First-principles data

lead barysilite (Pb3Si2O7)
functional: DFT-PBEsol
remark: without LO-TO splitting
ω_max(Γ): 953 cm-1

Y4Zn4AlPb (P4/m), -1.6% biaxial strain in the (100) plane
functional: DFT-HSE06
V/N: 22.3 Å^3/atom

intermetallic NdCuIn3 (I4mm)
functional: HSE12
total magnetic moment per atom: 0.62 μB per atom

MgTa2O6 (P42/mnm), -1.5% biaxial strain in the (001) plane
functional: SCAN+rVV10
hole effective mass (harmonic mean over directions): 1.825 m0

Ga2Ni4ZrHf3Sb2 (C2), under uniaxial strain of +2.4% in the [001] direction
functional: DFT-HSE06
length of lattice vector a: 8.499 Å
unit-cell parameter b: 11.83 Å
cell length c: 6.097 Å
ρ_calc: 9.677 g cm⁻³
mean NN distance: 2.555 Å
minimum first-shell distance around Sb: 2.572 Å

Ti2N2S (Cmc2_1), under uniaxial strain of -1% in the [001] direction
functional: DFT-r2SCAN
minimum optical phonon frequency ω_min at the Γ point (imaginary modes negative): 78.80 cm-1
ε∞ (isotropic average): 7.209
mean long-wavelength refractive index: 2.685

intermetallic Nb4W3Mo2 (P-3m1)
functional: DFT-HSE06
calculated bandgap energy: 0.00 eV

FeBi2F8 (C2/m)
functional: PET-OMat-S (machine-learned potential)
V/N: 15.2 Å^3/atom